Computed values

Ba3Zr2Os2O12 in Pn-3m / hybrid DFT (HSE06) / computed direct gap E<sub>g</sub>^dir 1.36 eV / crystal density 7.29 g/cm3
Be3BN3 in P63/mmc / hybrid DFT (HSE06) / computed direct gap E<sub>g</sub>^dir 5.10 eV
BaPtO3 in P63/mmc / hybrid DFT (HSE06) / computed direct gap E<sub>g</sub>^dir 3.84 eV / crystal density 8.27 g/cm3
tetragonal Ca<sub>2</sub>NiFeO<sub>4</sub> in I4/mmm, tetragonal / hybrid DFT (HSE06) / computed direct gap E<sub>g</sub>^dir 1.19 eV
olivine-type Ca<sub>2</sub>SiSe<sub>4</sub> / HSEsol / computed direct gap E<sub>g</sub>^dir 3.41 eV / crystal density 3.63 g/cm3 / formation energy ΔE<sub>cp</sub> relative to the most competing phases 6 meV/atom
monoclinic TlAl<sub>2</sub>SbO<sub>6</sub> in C2/m, monoclinic / hybrid DFT (HSE06) / computed direct gap E<sub>g</sub>^dir 4.71 eV
rhombohedral O<sub>3</sub>N<sub>2</sub>H<sub>6</sub>S in R3, rhombohedral / r2SCAN+D4 / computed direct gap E<sub>g</sub>^dir 4.81 eV
tetragonal CsCuF<sub>4</sub> in I4/mcm, tetragonal / hybrid DFT (HSE06) / computed direct gap E<sub>g</sub>^dir 4.11 eV
monoclinic Tl<sub>2</sub>PbZrSe<sub>4</sub> in C2/c, monoclinic / hybrid DFT (HSE06) / computed direct gap E<sub>g</sub>^dir 1.73 eV
tetragonal Sr<sub>3</sub>Yb<sub>2</sub>F<sub>10</sub> in I4/mmm, tetragonal / hybrid DFT (HSE06) / computed direct gap E<sub>g</sub>^dir 2.16 eV
Ge2SeS3 in C2 / hybrid DFT (HSE06) / computed direct gap E<sub>g</sub>^dir 3.47 eV
orthorhombic tantalum(IV) chloride (TaCl<sub>4</sub>) in Immm, orthorhombic / DFT (PBE) / computed direct gap E<sub>g</sub>^dir 1.27 eV